First-principles data

| formula | system | functional | remark | Arrhenius activation energy of the reaction from the adsorbed state at 250 °C [eV] | log10 of the first-order rate constant for reaction of the adsorbed species, in s⁻¹, at 250 °C | base-10 logarithm of the reverse rate coefficient in s⁻¹ at 250 °C | Arrhenius desorption energy E$_{des}$ of the gaseous product, T = 250 °C [eV] | log10 k$_{des}$ (k$_{des}$ in s⁻¹) for the gaseous product at 250 °C | log10 of the reactive sticking coefficient at 250 °C |
|---|---|---|---|---|---|---|---|---|---|
| clean a-HfO$_2$ surface | reaction Ru(tmm)(CO)3 → Ru(tmm)(CO)2* + CO (Ru(tmm)(CO)3 = tricarbonyl(trimethylenemethane)ruthenium) at a full inhibitor layer of aniline (bound by aniline → C6H6N* + H*; 1.7 per nm²), less one molecule per cell,, 10 Pa gas pressure, 1.19 nm² cell | transition-state theory on rev-vdW-DF2//r2SCAN+rVV10 | not checked against measurements; one patch of a glass that a learned potential made; the reference layer relaxed to a lower form; with estimated vibrations | 1.51 | -1.4 | 8.6 | 0.31 | 12.0 | -11.6 |